| Compound | Symmetry | System | Method | Remark | Result |
|---|---|---|---|---|---|
| Cu2HfS2Se | No. 12 | (001) surface, thickness t = 13.3 Å | r²SCAN | - | surface formation energy 0.44 J/m² |
| Au4In5Sn3 | No. 8 | substitutional Al on the In site (Al_{In}) (site 3 of 5), 1 out of 15 | GGA-PBEsol | - | substitution energy E_sub -0.04 eV |
| AlAs3In2 | No. 4 | neutral As interstitial (As_{i}), 48-atom supercell, referenced to the pure elements | r2SCAN+D4 | doubtful: it includes the strain energy of another functional's geometry | defect formation enthalpy ΔH_f 3.23 eV |
| Au2InMg7 | No. 139 | neutral Mg monovacancy (V_{Mg}) (2-fold site), 50-atom supercell, referenced to the pure elements | r²SCAN | doubtful: a label or description may not fit the structure that was computed | defect formation enthalpy ΔH_f 1.13 eV |
| AgH4KTl2 | No. 44 | - | WC | doubtful: the gap is so narrow that the bands may be inverted | conduction-band effective mass 0.33 mₑ |
| Cd2PbSeTe2 | No. 8 | (010) surface, thickness t = 11.3 Å | HSE | - | CBM depth below vacuum 3.34 eV |
| Ca2CdSb2 | No. 36 | (100) surface, thickness t = 9.2 Å | HSE12+SOC | - | CBM depth below vacuum 3.12 eV |
| C2SeSnTi4 | No. 187 | substitutional Hf on the Ti site (Hf_{Ti}) (site 1 of 2), 1 out of 16 | GGA-PBEsol | - | N(E) within ~0.4 eV of E_F 0.415 states/eV per atom |
| BrSbSr2 | - | (001)-oriented film, film thickness ~10 Å, {100}-oriented with respect to the parent cubic axes | GW (G0W0 from r2SCAN) | - | calculated smallest direct gap 2.572 eV |
| PdRh2 | No. 164 | neutral Pd monovacancy (V_{Pd}), Pd-rich limit, 27-atom supercell | MACE-MPA-0 (machine-learned potential) | - | defect formation enthalpy ΔH_f 1.36 eV |
| NiSnTe4 | No. 10 | neutral Sn monovacancy (V_{Sn}), 24-atom supercell, referenced to the pure elements | MACE-MPA-0 (machine-learned potential) | - | defect formation enthalpy ΔH_f 0.81 eV |
| CuGaO6Sn2 | No. 146 | neutral Ga on the Cu site (Ga_{Cu}), calculated in a cell of 40 atoms | r²SCAN | doubtful: the average over energy may be far from the value at the Fermi level itself, and can even change the other way | N(E) within ~0.4 eV of E_F 0.131 states/eV per atom |
| stannite Cu2GeHgS4 | No. 121 | (100) surface, thickness t = 10.9 Å | HSE12 | doubtful: it includes the strain energy of another functional's geometry | surface formation energy 0.99 J/m² |
| Li2Na2P2Sr | No. 166 | (11-20) surface, thickness t = 4.4 Å | HSE | - | calculated E_g 1.15 eV |
| Co3Fe13 | No. 123 | neutral Co monovacancy (V_{Co}) (site 1 of 3), Co-rich limit, 32-atom supercell | r2SCAN+rVV10 | doubtful: it includes the strain energy of another functional's geometry | defect formation enthalpy ΔH_f 3.06 eV |
| CuGe2Hf | No. 129 | (101) surface, thickness t = 6.9 Å | rev-vdW-DF2 | - | work function 4.97 eV |
| Co7FePt8 | No. 12 | substitutional Ni on the Pt site (Ni_{Pt}) (site 4 of 4), 1 out of 24 | GAM | - | N(E) within ~0.4 eV of E_F 1.060 states/eV per atom; degree of spin polarisation around E_F -70.55 %; total magnetic moment per cell 61.8 μB; largest on-site spin moment 3.162 μB |
| GePb3Se4 | No. 6 | - | HSE | doubtful: it includes the strain energy of another functional's geometry | E_mix (ref. GeSe and PbSe, both R-3m) 17.18 meV atom⁻¹ |
| CaPPt3 | No. 6 | - | rev-vdW-DF2 | - | N(E) within ~0.4 eV of E_F 0.449 states/eV per atom |
| F6HgNaRb | No. 149 | neutral F monovacancy (V_{F}), calculated in a cell of 27 atoms | r²SCAN | - | mean radial shift ⟨Δr⟩ of the defect's first neighbours (negative if inward) 0.281 angstrom; maximum host-atom displacement Δr_max 0.647 angstrom |
| SrMoN3 | P1 | As substituting for N (site 4 of 6), 1 in 18 | HSE | - | calculated largest spacing between adjacent energy levels near the Fermi level 1.247 eV; calculated HOMO-LUMO gap 1.247 eV |
| Mo4TaTi | No. 65 | (010) surface, thickness t = 9.5 Å | HSE | - | N(E) within ~0.2 eV of E_F 1.286 states/eV per atom |
| CGe2Si2 | No. 44 | - | r²SCAN | - | N(E) within ~0.4 eV of E_F 0.078 states/eV per atom |
| CoO4Sb | No. 15 | - | r²SCAN | - | calculated E_g 1.17 eV |
| Sn4TeS7 | P3m1 | sheet, 2 layers | rVV10 | - | cleaving energy 0.38 J/m² |
| NiO6PbSr3 | No. 167 | substitutional S on the O site (S_{O}), 1 out of 24 | r²SCAN | - | total magnetic moment per cell 8 μB; largest on-site spin moment 1.628 μB |
| MnN3Sr3 | No. 176 | (0001) surface, thickness t = 13.0 Å | vdW-DF | - | work function 1.66 eV |
| LiNa2S4Ta | No. 111 | neutral Li monovacancy (V_{Li}), calculated in a cell of 32 atoms | r²SCAN | - | total magnetic moment per cell 0.999 μB; largest on-site spin moment 0.137 μB |
| ordered Sn0.125Ge0.8125Si0.0625 | No. 156 | neutral Sn on the Ge site (Sn_{Ge}) (site 9 of 13), 48-atom supercell, referenced to the pure elements | GGA-PBEsol | - | defect formation enthalpy ΔH_f 0.14 eV |
| Ge2Nb3SiTi3 | No. 189 | (10-10) surface, thickness t = 17.7 Å | GGA-PBEsol | - | work function 4.20 eV |
| O6SeSr2Zn | No. 225 | - | HSEsol | - | mean atomic volume 11.3 Å3/atom |
| CuMg2Pt5 | No. 139 | neutral Cu on the Mg site (Cu_{Mg}), calculated in a cell of 32 atoms | DFT-LDA | - | N(E) within ~0.4 eV of E_F 0.630 states/eV per atom |